Simulation summary

HfO2(001) (monoclinic, clean surface), F atom (bonded to N; one of 2 alike) of intact adsorbed NF3, 0.95 nm⁻² coverage / HSE06 ΔSCF on r2SCAN+rVV10 geometries (remark: its lab check passed, but had no case like this; the surface is metastable, as it has a lower form; at best metastable, as a reacted form is lower; less sure, as electrons probably drifted into a level that the hole pulls down) / F 1s core ionization energy (relative to the vacuum level of the surface with no adsorbate, calibrated using one experimental peak) 694.75 eV